Calculated properties

Formula  Case  Method  Remark  Result
[Nb(SO4)(OH)3(H2O)2] (solvent: water)  distorted octahedral, singlet, ligand bound by 1 sulfuryl O; ligand, in any protonation state: sulfate  B3LYP-D4/C-PCM with no outer waters  -  highest harmonic wavenumber 3790 cm-1
bare W(110) surface  ordered monolayer of the carboxylic acid C12H24O2 (R-COOH → RCOO* + ½ H2, R = undecyl)  BEEF-vdW on rev-vdW-DF2 geometries  not checked against measurements; a small difference, which magnifies errors  reaction energy per added molecule (on going from 4.04 to 4.72 per nm², negative if favourable) -3.1 eV